Calculated properties

Task: estimate the PBEsol ΔSCF on HSE06 geometries result for an O atom (bonded to 2 Hf at 1.89 to 2.06 Å with an angle of 132°; 3.4 Å from the defect's centre; 3.2 Å into the amorphous HfO2 from the SiO2/HfO2 interface nearest the channel's lower face) at interstitial H (charge -1; 3.7 Å into the amorphous HfO2 from the SiO2/HfO2 interface nearest the channel's lower face) in a stack of HfO2/SiO2 on Si(110) (remark: atoms' shifts narrowly missed their lab check; one small model of the interface; includes a wider rearrangement of the stack).
Answer: O 1s core-level shift (CLS) referenced to the same atom in the defect-free cell -0.04 eV, O 1s initial-state shift referenced to the same atom without the defect 0.04 eV and final-state (screening) contribution to the O 1s binding energy shift relative to the same atom in the defect-free structure -0.08 eV

Q: What does PBEsol ΔSCF on r²SCAN+rVV10 geometries give for an F atom (in C4F5; bonded to C; one of 4 alike) of reacted hexafluorobutadiene (split into C4F5 (on Hf and O) and F (on Hf)) on fluorinated monoclinic HfO2(001), with 7.6 bridging F per nm² (coverage 0.95 per nm²) (remark: its lab check passed, but had no case like this; one of several forms of this termination; the surface is metastable, as it has a lower form; other products may be lower)?
A: The F 1s core ionization energy (relative to the vacuum level of the surface with no adsorbate, calibrated using one experimental peak) is 693.89 eV.

Task: estimate the DD-r²SCAN result for a sulfur substitutional on oxygen neighboring an oxygen vacancy (SO–VO) in zinc monoxide (spin-polarized, total moment 1 μB at charge state +1 and 0 μB at charge state 0) (remark: one charge is never the lowest (negative U); such values missed their lab check).
Answer: vertical emission energy for radiative electron capture at charge state +1 0.29 eV, vertical electron photoionization energy of the defect in charge state 0 2.50 eV, vertical emission energy for radiative capture of a hole by the defect in charge state 0 0.85 eV and vertical photoionization energy for hole emission from charge state +1 3.06 eV

Task: estimate the G0W0@ωB97X-D3(BJ)//ωB97X-D3(BJ) result for gaseous GeF2I2 (name: difluorodiiodogermane).
Answer: binding energy of occupied level 1 counted down from the HOMO, degenerate levels counted once 10.6 eV, binding energy of occupied level 2 counted down from the HOMO, degenerate levels counted once 11.1 eV, binding energy of occupied level 3 counted down from the HOMO, degenerate levels counted once 12.2 eV, binding energy of occupied level 4 counted down from the HOMO, degenerate levels counted once 14.1 eV, binding energy of occupied level 5 counted down from the HOMO, degenerate levels counted once 14.9 eV and binding energy of occupied level 6 counted down from the HOMO, degenerate levels counted once 15.2 eV

Task: estimate the r²SCAN+rVV10 with HSE06 band edges result for interstitial Au in wurtzite CdS [P63mc] (remark: a lower state may be missing).
Answer: highest thermodynamically stable charge state 1 e and minimum stable charge state 0.00 e

Task: estimate the DFT (PBEsol) result for the band of the C-H stretch of CH3 bonded to C (one mode per cell) at the reacting site before the step (O)2Hf(NEtMe)2* + H2O → (O)2Hf(NEtMe)(OH)* + HNEtMe (earlier: Hf(NEtMe)4 binds at O-H and loses NEtMe as HNEtMe, then the grafted group loses NEtMe as HNEtMe to another O-H) on amorphous SiO2 slab bearing 4.1 OH per square nanometer of surface (cell area 1.5 nm²) (remark: one small patch, and a learned potential made the glass).
Answer: average length of the stretching bonds 1.105 angstrom

Task: estimate the ωB97X-D3(BJ) result for the SiH2Cl2 silylation of the tantalum precursor Ta((CH3)3CN)(N(CH3)2)3 in the gas phase, forming Ta((CH3)3CN)(N(CH3)2)2(SiHCl2) and releasing HN(CH3)2.
Answer: new Ta–Si bond length in the first product 2.59 angstrom, Mayer bond order (MBO) of the newly formed Ta–Si bond in the first product 0.85, charge on Ta in the first product from Hirshfeld population analysis 0.55 e, H–N internuclear separation for the new bond in the second-listed product 1.01 angstrom and H–N Mayer bond order in the second product (new bond) 0.98

Task: estimate the HSE06 at r²SCAN's lattice result for a carbon substitutional on oxygen neighboring a fluorine substitutional on oxygen (CO–FO) in α-aluminum(III) oxide (C1 geometry, q = -3).
Answer: average C–Al bond length (3 bonds of the defect C, 80-site supercell, single k-point) 1.909 angstrom and d_min(F–Al) at the defect (80-atom host supercell, 1 k-point) 1.782 angstrom

Task: estimate the ωB97M-V/SMD//B3LYP-D4 with no outer waters result for the substitution of H2PO4⁻ for H2O in aqueous [Ti(H2O)6]³⁺ to form [Ti(H2PO4)(H2O)5]²⁺ (ligand, in any protonation state: phosphate) (remark: this method missed its lab check; the method's mean absolute error on like measurements is 9.3 log units).
Answer: binding constant expressed as log10 K at 25 °C 9.9 and ΔG° of reaction at 25 °C -56.7 kJ mol⁻¹

Q: What does r²SCAN-D4 on a saddle from the learned potential OrbMol-v2 give for the gas-phase ligand exchange MgCp2 + Al(CH3)3 → Mg(CH3)Cp + Al(CH3)2Cp (remark: not checked against measurements; DFT didn't confirm this saddle)?
A: The ΔEel(separated reactants → TS) for step 1 of 2 on the singlet potential energy surface is -14.8 kJ mol⁻¹.

Task: estimate the r²SCAN+rVV10 result for polar orthorhombic (Pca21) Hf0.5Zr0.5O2 with Mg on 6.25% of the cation sites and compensating vacancies on 3.12% of the O sites (biaxially strained (+2%) (001) film, single Hf15Zr15Mg2O62 SQS, coherent polarization reversal by exchange of the polar and nonpolar spacer layers) (remark: this method missed its lab check; real films switch at far lower fields).
Answer: intrinsic switching field from the maximum slope of the energy path, forward 23.7 MV/cm and homogeneous-switching coercive field from the path's steepest slope, backward 19.9 MV/cm

Q: What does r²SCAN+rVV10 give for Be-substituted wurtzite ZnO (25% cation-site substitution) ((0001) film, +3% biaxial strain, one Zn36Be12O48 SQS, lowest-barrier unconstrained switching path found, 48 f.u.) (remark: not checked against measurements)?
A: The activation barrier for ferroelectric switching is 44.9 meV per formula unit.

Task: estimate the BEEF-vdW on rev-vdW-DF2 geometries result for an ordered monolayer of the alcohol C10H5F17O (R-OH → RO* + ½ H2, R = 1H,1H,2H,2H-perfluorodecyl) on bare Co(0001) surface (2.72 molecules/nm², 1 per cell) (remark: this kind of calculation missed its lab check; such changes were mostly too negative).
Answer: ΔWF upon coating -0.62 eV

Task: estimate the HSE06 ΔSCF on r²SCAN+rVV10 geometries result for a surface Si atom (bonded to F and 3 Si, and to N of the adsorbate; 1.2 Å below the adsorbate-free surface's top heavy atom) beside intact adsorbed HfCp(NMe2)3 on Si(100)-(2×1), with one F on each dimer atom (coverage 0.85 per nm²) (remark: its lab check passed, but had no case like this; partly dissociated, with a bond stretched by over 18%; at best metastable, as a reacted form is lower).
Answer: Si 2p3/2 core ionization energy (relative to the vacuum level of the surface with no adsorbate, calibrated using one experimental peak) 106.96 eV and EB(Si 2p3/2) − EB(substrate Si 2p3/2) 1.24 eV

Q: What does harmonic transition-state theory on optB88-vdW//rev-vdW-DF2 give for the decomposition of surface-bound CHCCCH to 2 surface-bound CHC fragments on the Rh(100) facet (remark: the same calculation in rev-vdW-DF2 missed its lab check on barriers)?
A: The 200 °C forward rate constant, log10(k/s⁻¹) is -0.2, the 300 °C forward rate constant, log10(k/s⁻¹) is 2.2, the 400 °C forward rate constant, log10(k/s⁻¹) is 3.8, the 300 °C reverse rate constant per site at unit coverages, log10(k/s⁻¹) is -0.6 and the common logarithm of the reaction probability per molecule striking the surface from the gas at 300 °C is 0.0.

Q: What does r2SCAN meta-GGA give for a rhodium substitutional on iridium (RhIr) in iridium monosilicide [Pnma, #62]?
A: The Bader charge on Rh is -0.76 e, the magnetic moment on the Rh atom is 0 μB, the Ω_rel is -0.7 Å³, the nearest Rh–Si separation is 2.40 angstrom and the nearest Rh–Ir separation is 2.82 angstrom.

Task: estimate the r2SCAN meta-GGA result for a Si dangling bond (backed by three N) with B in place of the Si near the interface of Si3N4 on the polar faces of Al0.25Ga0.75N (1.0 Å into the amorphous Si3N4 from interface 2, the N face, (000-1), of Al0.25Ga0.75N against Si3N4) (remark: one site in one model; shallow levels aren't counted).
Answer: lowest-energy charge state over the entire Al0.25Ga0.75N bandgap 0.00 e

Task: estimate the PW6B95-D3(BJ)//ωB97X-D3(BJ) result for the gas-phase abstraction Mo(PhMe)2 + OH → Mo(cyclo[C(CH2)CHCHCHCHCH])(PhMe) + H2O (remark: the same calculation in ωB97M-V missed its lab check on activation energies).
Answer: 298 K activation enthalpy for the doublet channel measured from the separated-reactant asymptote -81.4 kJ mol⁻¹

Q: What does ωB97X-V give for the TS for gas-phase protolytic ligand exchange between ReCl5 and (CH3)3CNH2 forming Re((CH3)3CNH)Cl4 with release of HCl (along the triplet reaction coordinate)?
A: The interatomic distance R(H-Cl) of the incipient bond is 1.42 angstrom and the Mayer bond order of the developing hydrogen–chlorine bond is 0.68.

Task: estimate the RPBE//rev-vdW-DF2 result for ScCp2Cl adsorbed on Al/Sc-terminated Al3Sc(111) precovered with 10.3 H per nm² (surface cell area 2.03 nm²) (remark: the same calculation in rev-vdW-DF2 missed its lab check on clean surfaces).
Answer: adsorption energy E_ads (negative = bound) 0.15 eV and ΔE_ads relative to the clean surface (positive = weaker adsorption) 0.32 eV

Q: What does HSE06 hybrid DFT give for oxygen vacancy near the a-Y2O3/a-SiO2 interface (z = 4.3 Å into a-Y2O3 (z = 0 at interface 1), bonding neighbors: 3 Y) (remark: one site in one model; a lower structure may be missing; this method missed its lab check)?
A: The (+2/+1) charge transition level above the a-Y2O3 VBM is 3.73 eV, the trap level (+2/+1) below EC of a-Y2O3 is 1.42 eV, the (+2/+1) charge transition level above the a-SiO2 VBM is 5.31 eV and the trap level (+2/+1) below EC of a-SiO2 is 2.16 eV.

Task: estimate the LAK ΔSCF on r²SCAN geometries result for a W atom (bonded to 10 W at 2.64 to 3.15 Å and 1 Hf at 3.18 Å; 3.8 Å from the defect's centre; in the electrode's outer plane) at C on O's site (1.4 Å outside the electrode's outer plane) in a stack of monoclinic HfO2(010) between W(110) electrodes (remark: atoms' shifts narrowly missed their lab check; one small model of the interface; atoms move off their sites).
Answer: W 4f7/2 core-electron binding energy (CEBE) from the Fermi level, with one-line calibration to experiment 30.56 eV and W 4f XPS peak shift on the binding-energy scale, measured from the mean position inside the defect-free electrode -0.51 eV

Q: What does r²SCAN+rVV10//rev-vdW-DF2 give for CH3CH(CH3)O(a) → CH3CHCH3(a) + O(a) on TiN(100)-N/Ti (remark: the same calculation in rev-vdW-DF2 missed its lab check)?
A: The activation energy from the adsorbed reactant is 1.75 eV.

Q: What does optB86b-vdW give for an antiparallel bilayer of WS2 sliding from AbA BaB to AbA CbC stacking (stacking listed bottom to top, anions in uppercase) (remark: not checked against measurements)?
A: The maximum lateral restoring force per unit area for interlayer sliding out of AbA BaB stacking is 574 MPa.